{"formula": "isolated system of one neutral helium atom and one neutral platinum atom", "case": "classical trajectories on the repulsive branch of the lowest potential curve found, He impinging on stationary Pt, laboratory impact energy", "xc": "scalar-relativistic r2SCAN", "remark": "not checked against measurements", "nuclear stopping cross section (at 102 eV) [eV Å²]": 6.68, "nuclear stopping cross section (at 306 eV) [eV Å²]": 10.9, "nuclear stopping cross section (at 1021 eV) [eV Å²]": 16.1, "nuclear stopping cross section (at 3062 eV) [eV Å²]": 19.5}
{"formula": "isolated system of one neutral cobalt atom and one neutral lutetium atom", "case": "classical trajectories on the repulsive branch of the lowest potential curve found, Co impinging on stationary Lu, laboratory impact energy", "xc": "scalar-relativistic r2SCAN", "remark": "not checked against measurements", "nuclear stopping cross section (at 134 eV) [eV Å²]": 192, "nuclear stopping cross section (at 401 eV) [eV Å²]": 384, "nuclear stopping cross section (at 1337 eV) [eV Å²]": 760, "nuclear stopping cross section (at 4010 eV) [eV Å²]": 1270}
{"formula": "isolated system of one neutral carbon atom and one neutral indium atom", "case": "classical trajectories on the repulsive branch of the lowest potential curve found, C impinging on stationary In, laboratory impact energy", "xc": "scalar-relativistic r2SCAN", "remark": "not checked against measurements", "nuclear stopping cross section (at 110 eV) [eV Å²]": 50.7, "nuclear stopping cross section (at 331 eV) [eV Å²]": 87.3, "nuclear stopping cross section (at 1105 eV) [eV Å²]": 142, "nuclear stopping cross section (at 3314 eV) [eV Å²]": 185}
{"formula": "isolated system of one neutral oxygen atom and one neutral tellurium atom", "case": "classical trajectories on the repulsive branch of the lowest potential curve found, O impinging on stationary Te, laboratory impact energy", "xc": "scalar-relativistic r2SCAN", "remark": "not checked against measurements", "nuclear stopping cross section (at 113 eV) [eV Å²]": 70.1, "nuclear stopping cross section (at 338 eV) [eV Å²]": 125, "nuclear stopping cross section (at 1125 eV) [eV Å²]": 203, "nuclear stopping cross section (at 3376 eV) [eV Å²]": 278}
{"formula": "isolated system of one neutral silicon atom and one neutral xenon atom", "case": "classical trajectories on the repulsive branch of the lowest potential curve found, Si impinging on stationary Xe, laboratory impact energy", "xc": "scalar-relativistic r2SCAN", "remark": "not checked against measurements", "nuclear stopping cross section (at 121 eV) [eV Å²]": 163, "nuclear stopping cross section (at 364 eV) [eV Å²]": 276, "nuclear stopping cross section (at 1214 eV) [eV Å²]": 456, "nuclear stopping cross section (at 3642 eV) [eV Å²]": 642}
{"formula": "isolated system of one neutral silver atom and one neutral bismuth atom", "case": "classical trajectories on the repulsive branch of the lowest potential curve found, Ag impinging on stationary Bi, laboratory impact energy", "xc": "scalar-relativistic r2SCAN", "remark": "not checked against measurements", "nuclear stopping cross section (at 152 eV) [eV Å²]": 397, "nuclear stopping cross section (at 455 eV) [eV Å²]": 791, "nuclear stopping cross section (at 1516 eV) [eV Å²]": 1520, "nuclear stopping cross section (at 4548 eV) [eV Å²]": 2560}
{"formula": "an isolated pair of neutral He and Cd atoms", "case": "lowest electronic state found, classical scattering by the repulsive part of the potential, Cd striking He at rest, by laboratory energy", "xc": "scalar-relativistic r2SCAN", "remark": "not checked against measurements", "nuclear stopping cross section (at 2909 eV) [eV Å²]": 325, "nuclear stopping cross section (at 8726 eV) [eV Å²]": 482, "nuclear stopping cross section (at 29085 eV) [eV Å²]": 670, "nuclear stopping cross section (at 87256 eV) [eV Å²]": 735}
{"formula": "isolated system of one neutral nickel atom and one neutral barium atom", "case": "classical trajectories on the repulsive branch of the lowest potential curve found, Ni impinging on stationary Ba, laboratory impact energy", "xc": "scalar-relativistic r2SCAN", "remark": "not checked against measurements", "nuclear stopping cross section (at 143 eV) [eV Å²]": 249, "nuclear stopping cross section (at 428 eV) [eV Å²]": 490, "nuclear stopping cross section (at 1427 eV) [eV Å²]": 935, "nuclear stopping cross section (at 4282 eV) [eV Å²]": 1490}
{"formula": "an isolated pair of neutral S and Hg atoms", "case": "lowest electronic state found, classical scattering by the repulsive part of the potential, S striking Hg at rest, by laboratory energy", "xc": "scalar-relativistic r2SCAN", "remark": "not checked against measurements", "nuclear stopping cross section (at 116 eV) [eV Å²]": 116, "nuclear stopping cross section (at 348 eV) [eV Å²]": 218, "nuclear stopping cross section (at 1160 eV) [eV Å²]": 397, "nuclear stopping cross section (at 3479 eV) [eV Å²]": 606}
{"formula": "isolated system of one neutral vanadium atom and one neutral nickel atom", "case": "classical trajectories on the repulsive branch of the lowest potential curve found, Ni impinging on stationary V, laboratory impact energy", "xc": "scalar-relativistic r2SCAN", "remark": "not checked against measurements", "nuclear stopping cross section (at 215 eV) [eV Å²]": 320, "nuclear stopping cross section (at 646 eV) [eV Å²]": 599, "nuclear stopping cross section (at 2152 eV) [eV Å²]": 1090, "nuclear stopping cross section (at 6457 eV) [eV Å²]": 1710}
{"formula": "isolated system of one neutral carbon atom and one neutral palladium atom", "case": "classical trajectories on the repulsive branch of the lowest potential curve found, Pd impinging on stationary C, laboratory impact energy", "xc": "scalar-relativistic r2SCAN", "remark": "not checked against measurements", "nuclear stopping cross section (at 986 eV) [eV Å²]": 418, "nuclear stopping cross section (at 2958 eV) [eV Å²]": 776, "nuclear stopping cross section (at 9860 eV) [eV Å²]": 1270, "nuclear stopping cross section (at 29581 eV) [eV Å²]": 1670}
{"formula": "isolated system of one neutral germanium atom and one neutral palladium atom", "case": "classical trajectories on the repulsive branch of the lowest potential curve found, Pd impinging on stationary Ge, laboratory impact energy", "xc": "scalar-relativistic r2SCAN", "remark": "not checked against measurements", "nuclear stopping cross section (at 247 eV) [eV Å²]": 516, "nuclear stopping cross section (at 740 eV) [eV Å²]": 1010, "nuclear stopping cross section (at 2465 eV) [eV Å²]": 1820, "nuclear stopping cross section (at 7396 eV) [eV Å²]": 2920}